DFT results

Task: estimate the r²SCAN+D3(BJ) result for C5H3Cl2HgI2Bi (C2/c).
Answer: mean distance between the bismuth site and the 2 closest atoms 2.151 Å